PBEsol on HSE06 geometries gives an O–vacancy defect pair (O$_{N}$–V$_{B}$) in h-boron nitride [P6$_3$/mmc] (at the measured lattice, charge 0, spin 1, about C2v symmetry, nucleus: B with 3 N at 1.44 to 1.45 Å, 3.7 Å from the atom with the most spin, mean of 2 alike, the higher in isotropic coupling's size of 2 such) an isotropic ¹¹B hyperfine coupling constant of 4.84 MHz, a dipolar hyperfine coupling T of ¹¹B (A∥ = a$_{iso}$ + 2T) of 0.85 MHz, a ¹¹B nuclear quadrupole coupling eQV_zz/h of 3.42 MHz and a spin-up minus spin-down electron count in the atom's Voronoi cell of 0.009 electrons.